Computed values

transition-state theory on HSE06-D3(BJ)//r2SCAN+rVV10 predicts that the reaction O-H* + TiBr4 → O-TiBr3* + HBr at a full inhibitor layer of (dimethylamino)trimethylsilane (bound by SiMe3(NMe2) + H* → SiC3H9* + C2H7N; 2.8 per nm²), less one molecule per cell, on a-SiO₂ slab with 4.1 surface OH per nm² (1.45 nm² cell, gas at 10 Pa) (remark: not checked against measurements; one patch of a glass that a learned potential made; the slab has a lower form; with estimated vibrations) has an Arrhenius activation energy for reaction from the adsorbed state (400 °C) of 0.73 eV, a log10 of the first-order rate constant for reaction of the adsorbed species, in s⁻¹, at 400 °C of 7.3, a log10 of the backward rate constant (s⁻¹) at 400 °C of 8.9, an activation energy from the local Arrhenius slope for gaseous product desorption at 400 °C of 0.27 eV, a 400 °C desorption rate constant of the gaseous product, as log10(k/s⁻¹) of 13.0 and a lg of the reactive collision probability at the surface at 400 °C of -5.1.
transition-state theory on optB88-vdW//r2SCAN+rVV10 gives bis(ethylcyclopentadienyl)ruthenium adsorbed on a full inhibitor layer of (dimethylamino)trimethylsilane (bound by SiMe3(NMe2) + H* → SiC3H9* + C2H7N; 2.8 per nm²), less one molecule per cell, on (0001)-oriented wurtzite ZnO with a hydroxyl-terminated surface carrying 5.6 bridged OH groups/nm² (1.44 nm² cell) (remark: not checked against measurements; the polar slab has an unscreened field; with estimated vibrations) an Arrhenius activation energy for molecular desorption (250 °C) of 1.10 eV, a common logarithm of k_des in s⁻¹ for the molecularly adsorbed species leaving intact at 150 °C of 5.1, a common logarithm of k_des in s⁻¹ for the molecularly adsorbed species leaving intact at 250 °C of 7.6 and a common logarithm of k_des in s⁻¹ for the molecularly adsorbed species leaving intact at 350 °C of 9.3.